First-principles data

Q: What does ωB97M-V/SMD//B3LYP-D4 give for the wet-etch step in which H₃PO₄ in water breaks the Ga-N bond of the GaN cluster model GaCl₂(H₂O)-NH₂ (plus 3 explicit H2O, etchant conc. 1 M, route beginning with attachment of the incoming group to the metal) (remark: this method missed its lab check; in ωB97M-V/SMD it lies below a neighboring minimum, so is no barrier from that side; includes the metal's uptake of water; the metal may hold too few waters)?
A: The Gibbs free energy change at 25 °C from the separated reactants to transition state 1 (Ga-O bond-forming step) is 20.4 kJ mol⁻¹.

Q: What does ωB97M-V/SMD//B3LYP-D4 give for the hydrolytic cleavage of the Ge-Ge bond of GeH₂F-GeH₃ in liquid water (cluster model for Ge) (neat H₂O, associative path, 3 added explicit H₂O) (remark: this method missed its lab check; in ωB97M-V/SMD it lies below a neighboring minimum, so is no barrier from that side)?
A: The G_rel of the 1st TS (Ge–O formation with 2-fold H transfer, 25 °C, separated reactants as reference) is 87.9 kJ mol⁻¹ and the G(TS3, H transfer) − G(isolated reactants) at 25 °C is 135.3 kJ mol⁻¹.

Q: What does PBE0-D3(BJ)/SMD//B3LYP-D4 give for the aqueous cleavage of the Si-O bond of Si(OH)3-OH by H3PO4 with H3O⁺ (3 further explicit waters, etchant at 1 mol/L, its parts already together, associative path) (remark: this method missed its lab check; in ωB97M-V/SMD it lies below a neighboring minimum, so is no barrier from that side)?
A: The Gibbs free energy change at 25 °C from the separated reactants to transition state 1 (Si-O bond-forming step) is 43.9 kJ mol⁻¹.

Q: What does r²SCAN-D4/SMD//B3LYP-D4 give for the aqueous cleavage of the Ge-Sn bond of Ge(OH)3-SnH3 (a cluster model of GeSn) by water (3 further explicit waters, in pure water, associative path) (remark: this method missed its lab check; in ωB97M-V/SMD it lies below a neighboring minimum, so is no barrier from that side)?
A: The G_rel of the 1st TS (Ge–O formation with 2-fold H transfer, 25 °C, separated reactants as reference) is 66.6 kJ mol⁻¹.

Task: estimate the PBE0-D3(BJ)/SMD//B3LYP-D4 result for aqueous-phase Si–Cl bond breaking by F⁻ attack on a SiH(SiH₃)₂–Cl cluster representing silicon after halogen etching (3 additional explicit water molecules, 1 M etchant, associative mechanism) (remark: this method missed its lab check; no saddle was found, so a constrained structure stands in for it; in ωB97M-V/SMD it lies below a neighboring minimum, so is no barrier from that side).
Answer: Gibbs free energy change at 25 °C from the separated reactants to transition state 1 (Si-F bond-forming step) 32.6 kJ mol⁻¹

Task: estimate the r²SCAN-D4/SMD//B3LYP-D4 result for Si-Cl hydrolysis (aq., NH₃-assisted, Si(SiH₃)₃-Cl cluster for post-halogen-etch Si) (3 additional explicit water molecules, 1 M etchant, associative mechanism) (remark: this method missed its lab check; no saddle was found, so a constrained structure stands in for it).
Answer: Gibbs free energy change at 25 °C from the separated reactants to transition state 1 (Si-O bond-forming step) 31.1 kJ mol⁻¹

Task: estimate the ωB97M-V/C-PCM//B3LYP-D4 result for acid-assisted Si–F hydrolysis of SiH₃-F in water (acid: H₃O⁺) (3 additional explicit water molecules, 1 M etchant, associative mechanism) (remark: this method missed its lab check; no saddle was found, so a constrained structure stands in for it; probably too high, as the hydronium must stay beside the bond).
Answer: Gibbs free energy change at 25 °C from the separated reactants to transition state 1 (Si-O bond-forming step) 61.9 kJ mol⁻¹

Q: What does ωB97M-V/SMD//B3LYP-D4 give for Ge-H scission by OH⁻ (aq., GeH₂(SiH₃)-H cluster for SiGe) (explicit solvation by 3 extra waters, 1 molar etchant, direct channel, not via an adduct) (remark: this method missed its lab check; no saddle was found, so a constrained structure stands in for it)?
A: The free energy ΔG at 25 °C of the first activated complex, in which Ge-O forms as Ge-H breaks, taking the separated reactants as zero is 119.4 kJ mol⁻¹.

Q: What does r²SCAN-D4/SMD//B3LYP-D4 give for Ge–H bond cleavage by F⁻ in the germanium cluster model Ge(GeH₃)₂F–H in aqueous solution (3 additional explicit water molecules, 1 M etchant, associative mechanism) (remark: this method missed its lab check; no saddle was found, so a constrained structure stands in for it; in ωB97M-V/SMD it lies below a neighboring minimum, so is no barrier from that side)?
A: The Gibbs free energy change at 25 °C from the separated reactants to transition state 1 (Ge-F bond-forming step) is 30.0 kJ mol⁻¹.

Q: What does LC-ωPBE-D3(BJ)/SMD//B3LYP-D4 give for the aqueous cleavage of the Si-Si bond of SiH-Si across the dimer of a nine-atom cage cut from Si(100) and capped with H (a cluster model of silicon) by HF (explicit solvation by 3 extra waters, 1 molar etchant, direct channel, not via an adduct) (remark: this method missed its lab check; no saddle was found, so a constrained structure stands in for it)?
A: The Gibbs energy of the first transition state relative to the separated reactants (Si-F forms, Si-Si breaks and 2 H transfers, 25 °C) is 115.8 kJ/mol.

Q: What does ωB97M-V/C-PCM//B3LYP-D4 give for the aqueous cleavage of the Si-C bond of Si(OSiH3)(OH)2-CH3 (a cluster model of a low-k organosilicate) by water (3 further explicit waters, in pure water, associative path) (remark: this method missed its lab check; in ωB97M-V/SMD it lies below a neighboring minimum, so is no barrier from that side)?
A: The G_rel of the 1st TS (Si–O formation with 2-fold H transfer, 25 °C, separated reactants as reference) is 110.1 kJ mol⁻¹.

Task: estimate the r²SCAN-D4/SMD//B3LYP-D4 result for Si–Ge bond oxidation by peracetic acid (PAA) in water for the Si(OSiH₃)₃-GeH₃ cluster model of SiGe beneath its native oxide (stepwise oxidative pathway, 1 M etchant, 3 added explicit waters) (remark: this method missed its lab check; in ωB97M-V/SMD it lies below a neighboring minimum, so is no barrier from that side).
Answer: G(TS1) − G(separated reactants) for Si–O bond formation with H transfer at 25 °C 58.2 kJ mol⁻¹

Q: What does ωB97M-V/SMD//B3LYP-D4 give for aqueous-phase OH⁻ attack cleaving the B–O linkage of a BF₂-OSi(OH)₃ cluster representing borosilicate glass (3 additional explicit water molecules, 1 M etchant, associative mechanism) (remark: this method missed its lab check; no saddle was found, so a constrained structure stands in for it)?
A: The G_rel of the 1st TS (B–O formation with 2-fold H transfer, 25 °C, separated reactants as reference) is -22.1 kJ mol⁻¹ and the G(TS2) − G(separated reactants) for the B–O bond-breaking step at 25 °C is -19.3 kJ mol⁻¹.

Q: What does LC-ωPBE-D3(BJ)/SMD//B3LYP-D4 give for Si–O bond cleavage in Si(OSiH₃)F₂-OSiH₃ (a cluster model of SiO₂) by F⁻ in aqueous solution (3 additional explicit water molecules, 1 M etchant, associative mechanism) (remark: this method missed its lab check; in ωB97M-V/SMD it lies below a neighboring minimum, so is no barrier from that side)?
A: The Gibbs free energy change at 25 °C from the separated reactants to transition state 1 (Si-F bond-forming step) is 24.5 kJ mol⁻¹.

Task: estimate the r²SCAN-D4/SMD//B3LYP-D4 result for the aqueous oxidation of the Ge-Sn bond of GeF3-SnH3 (a cluster model of GeSn) by peracetic acid (3 further explicit waters, etchant at 1 mol/L, multistep oxidation) (remark: this method missed its lab check; no saddle was found, so a constrained structure stands in for it).
Answer: Gibbs free energy change at 25 °C from the separated reactants to transition state 1 (Sn-O bond-forming step) 43.5 kJ mol⁻¹

Q: What does ωB97M-V/C-PCM//B3LYP-D4 give for HF₂⁻-mediated Hf–O bond scission in the HfO₂ model cluster Hf(OH)₃-OHf(OH)₃ in water (1 further explicit water, etchant at 1 mol/L, a path on which the metal first binds the new group) (remark: this method missed its lab check; in ωB97M-V/SMD it lies below a neighboring minimum, so is no barrier from that side; includes the metal's uptake of water; the metal may hold too few waters; with so few waters the separated reactants lie too high, so the etchant seems too reactive; forms with a further bridge, which can be much lower, were left out)?
A: The Gibbs free energy change at 25 °C from the separated reactants to transition state 1 (Hf-F bond-forming step) is -32.5 kJ mol⁻¹.

Task: estimate the ωB97M-V/C-PCM//B3LYP-D4 result for Ge–Si bond oxidation by peracetic acid (PAA) in water for the Ge(OSiH₃)₃-SiH₃ cluster model of SiGe beneath its native oxide (stepwise oxidative pathway, 1 M etchant, 3 added explicit waters) (remark: this method missed its lab check; no saddle was found, so a constrained structure stands in for it).
Answer: Gibbs free energy change at 25 °C from the separated reactants to transition state 1 (Si-O bond-forming step) 43.5 kJ mol⁻¹

Task: estimate the ωB97M-V/C-PCM//B3LYP-D4 result for OH⁻-mediated Ga–As bond scission in the GaAs model cluster Ga(OH)₂(H₂O)-AsH₂ in water (reactants plus 4 explicit H2O, etchant conc. 1 M, hydrolysis route) (remark: this method missed its lab check; no saddle was found, so a constrained structure stands in for it; includes the metal's uptake of water; the metal may hold too few waters).
Answer: free energy ΔG at 25 °C of the first activated complex, in which Ga-O forms as Ga-As breaks, taking the separated reactants as zero 12.5 kJ mol⁻¹

Task: estimate the LC-ωPBE-D3(BJ)/SMD//B3LYP-D4 result for the aqueous cleavage of the Si-O bond of SiF3-OSi(OH)F2 (a cluster model of SiO2) by H3PO4 (3 further explicit waters, etchant at 1 mol/L, associative path) (remark: this method missed its lab check; the vibrations don't confirm a saddle).
Answer: G(TS1) − G(separated reactants) for Si–O bond formation with H transfer at 25 °C 29.9 kJ mol⁻¹

Task: estimate the r²SCAN-D4/SMD//B3LYP-D4 result for the aqueous cleavage of the Nb-O bond of NbO(OH)2-ONbO(OH)2 (a cluster model of Nb2O5) by HF2⁻ (3 further explicit waters, etchant at 1 mol/L, a path on which the metal first binds the new group) (remark: this method missed its lab check; in ωB97M-V/SMD it lies below a neighboring minimum, so is no barrier from that side; includes the metal's uptake of water; the metal may hold too few waters; forms with a further bridge, which can be much lower, were left out).
Answer: G(TS1) − G(separated reactants) for Nb–F bond formation with H transfer at 25 °C -21.5 kJ mol⁻¹

Q: What does ωB97M-V/C-PCM//B3LYP-D4 give for hydrolysis of the Si–O bond in the SiO₂ cluster model Si(OH)₃-OSi(OH)₃ by H2O in aqueous solution (neat H₂O, associative path, 4 added explicit H₂O) (remark: this method missed its lab check; in ωB97M-V/SMD it lies below a neighboring minimum, so is no barrier from that side)?
A: The G_rel of the 1st TS (Si–O formation with 2-fold H transfer, 25 °C, separated reactants as reference) is 85.4 kJ mol⁻¹ and the Gibbs free energy of TS2 (Si–O bond cleavage with H transfer) relative to the separated reactants at 25 °C is 76.1 kJ mol⁻¹.

Q: What does r²SCAN-D4/SMD//B3LYP-D4 give for aq. H₂O₂ oxidation of SiH₂(GeH₃)-GeH₃ (Si-Ge bond, SiGe cluster model) (stepwise oxidative pathway, 1 M etchant, 3 added explicit waters) (remark: this method missed its lab check; in ωB97M-V/SMD it lies below a neighboring minimum, so is no barrier from that side)?
A: The G_rel of the 1st TS (Si–O formation with 2-fold H transfer, 25 °C, separated reactants as reference) is 80.7 kJ mol⁻¹.

Task: estimate the ωB97M-V/SMD//B3LYP-D4 result for the aqueous oxidation of the Ga-Sb bond of GaCl2(H2O)-SbH2 (a cluster model of GaSb) by Br2 (3 further explicit waters, etchant at 1 mol/L, multistep oxidation) (remark: this method missed its lab check; no saddle was found, so a constrained structure stands in for it; in ωB97M-V/SMD it lies below a neighboring minimum, so is no barrier from that side; includes the metal's uptake of water; the metal may hold too few waters).
Answer: Gibbs energy of the first transition state relative to the separated reactants (Sb-Br forms and Br-Br breaks, 25 °C) 7.8 kJ/mol

Q: What does ωB97M-V/C-PCM//B3LYP-D4 give for the aqueous cleavage of the Si-Si bond of Si(SiH3)(PH2)(OH)-SiH3 (a cluster model of silicon with phosphorus) by water (neat H₂O, associative path, 3 added explicit H₂O) (remark: this method missed its lab check; in ωB97M-V/SMD it lies below a neighboring minimum, so is no barrier from that side)?
A: The G_rel of the 1st TS (Si–O formation with 2-fold H transfer, 25 °C, separated reactants as reference) is 102.8 kJ mol⁻¹.

Q: What does LC-ωPBE-D3(BJ)/SMD//B3LYP-D4 give for aq. H₂O₂ oxidation of GeH₂(SiH₃)-SiH₃ (Ge-Si bond, SiGe cluster model) (stepwise oxidative pathway, 1 M etchant, 3 added explicit waters) (remark: this method missed its lab check; in ωB97M-V/SMD it lies below a neighboring minimum, so is no barrier from that side)?
A: The G_rel of the 1st TS (Si–O formation with 2-fold H transfer, 25 °C, separated reactants as reference) is 101.1 kJ mol⁻¹.

Task: estimate the DLPNO-CCSD(T)/CBS//B3LYP-D4 plus ωB97M-V/SMD solvation result for the aqueous cleavage of the Si-O bond of SiF2-O in the ring SiF2O(SiH2O)2 (a cluster model of strained SiO2) by F⁻ (3 further explicit waters, etchant at 1 mol/L, associative path) (remark: this method missed its lab check; in ωB97M-V/SMD it lies below a neighboring minimum, so is no barrier from that side).
Answer: Gibbs free energy change at 25 °C from the separated reactants to transition state 1 (Si-F bond-forming step) 16.0 kJ mol⁻¹

Q: What does PBE0-D3(BJ)/SMD//B3LYP-D4 give for the reaction Zr(OH)₃-OZr(OH)₃ + HO₂⁻ (aq, Zr-O cleavage, anion O-O bond kept, ZrO₂ cluster model) (plus 3 explicit H2O, etchant conc. 1 M, route beginning with attachment of the incoming group to the metal) (remark: this method missed its lab check; no saddle was found, so a constrained structure stands in for it; includes the metal's uptake of water; the metal may hold too few waters; forms with a further bridge, which can be much lower, were left out)?
A: The Gibbs free energy change at 25 °C from the separated reactants to transition state 1 (Zr-O bond-forming step) is -54.1 kJ mol⁻¹.

Q: What does r²SCAN-D4/SMD//B3LYP-D4 give for the aqueous oxidation of the Si-H bond of Si(NH2)3-H (a cluster model of hydrogen-rich nitride or polysilazane) by H2O2 (stepwise oxidative pathway, 1 M etchant, 3 added explicit waters) (remark: this method missed its lab check; the vibrations don't confirm a saddle)?
A: The Gibbs free energy change at 25 °C from the separated reactants to transition state 1 (Si-O bond-forming step) is 44.3 kJ mol⁻¹.

Q: What does ωB97M-V/SMD//B3LYP-D4 give for the scission of the germanium–oxygen bond in GeF₃-OSiH₃ (a molecular model for the oxide of SiGe) by HCl in water (explicit solvation by 3 extra waters, 1 molar etchant in preassociated form, associative channel) (remark: this method missed its lab check; no saddle was found, so a constrained structure stands in for it; in ωB97M-V/SMD it lies below a neighboring minimum, so is no barrier from that side)?
A: The Gibbs free energy change at 25 °C from the separated reactants to transition state 1 (Ge-Cl bond-forming step) is 26.6 kJ mol⁻¹.

Task: estimate the r²SCAN-D4/SMD//B3LYP-D4 result for the attack of aqueous HF₂⁻ on the SiGe cluster model SiH₂(OH)-Si(SiH₃)₂GeH₃ with cleavage of the Si–Si bond (3 additional explicit water molecules, 1 M etchant, associative mechanism) (remark: this method missed its lab check; no saddle was found, so a constrained structure stands in for it).
Answer: G_rel of the 1st TS (Si–O formation with 2-fold H transfer, 25 °C, separated reactants as reference) 78.3 kJ mol⁻¹

Task: estimate the ωB97M-V/SMD//B3LYP-D4 result for the aqueous oxidation of the Si-H bond of Si(SiH3)(CH3)(OH)-H (a cluster model of silicon with carbon) by H2O2 (3 further explicit waters, etchant at 1 mol/L, multistep oxidation) (remark: this method missed its lab check; in ωB97M-V/SMD it lies below a neighboring minimum, so is no barrier from that side).
Answer: G_rel of the 1st TS (Si–O formation with 2-fold H transfer, 25 °C, separated reactants as reference) 90.8 kJ mol⁻¹

Q: What does DLPNO-CCSD(T)/CBS//B3LYP-D4 plus ωB97M-V/SMD solvation give for acid-assisted Si–Cl hydrolysis of SiH₃-Cl in water (acid: H₃O⁺) (3 additional explicit water molecules, 1 M etchant, associative mechanism) (remark: this method missed its lab check; no saddle was found, so a constrained structure stands in for it; probably too high, as the hydronium must stay beside the bond)?
A: The Gibbs free energy change at 25 °C from the separated reactants to transition state 1 (Si-O bond-forming step) is 53.0 kJ mol⁻¹.